With HSEsol, we obtain for B1 MgS a theoretical band gap of 3.76 eV.
With DFT (PBEsol), we obtain for a neutral Bi vacancy (site 2 of 2) in a sheet of Bi<sub>2</sub>InSbTe<sub>6</sub> (20 atoms per supercell, pure elements as reference) a formation energy of 2.07 eV.
With SevenNet-l3i5+D3(BJ) (machine-learned potential), we obtain for substitutional Ga on the Al site in ScAlO<sub>3</sub> in R32 (1/8 substitution) a substitution energy of 2.80 eV.
Calculations on Sr<sub>2</sub>MgB<sub>2</sub>S<sub>6</sub> in C2/m with DFT (PBEsol) yield a shortest distance between two atoms of 1.796 Å.
With PET-OMat-S (machine-learned potential), we obtain for a neutral Ga vacancy in LiGa in Fd-3m (32-atom cell, Li-rich) a formation energy of 0.04 eV.
Calculations on a neutral Ga-on-S antisite in ordered GaTe<sub>0.25</sub>Se<sub>0.5</sub>S<sub>0.25</sub> in P3m1 (32 atoms per supercell, pure elements as reference) with MACE-MPA-0+D3(BJ) (machine-learned potential) yield a formation energy of 2.53 eV.
With PBE+D3(BJ), we obtain for a neutral Pt vacancy (next to 2 S and 4 Se) in TaPt<sub>3</sub>S<sub>2</sub>Se<sub>6</sub> in Pm (36 atoms per supercell) a density of states within about 0.4 eV of the Fermi level of 0.347 states/eV per atom.
With MACE-MPA-0 (machine-learned potential), we obtain for MoGeSi in I4mm a lowest optical phonon at the zone centre (negative if imaginary) of 177.6 cm⁻¹.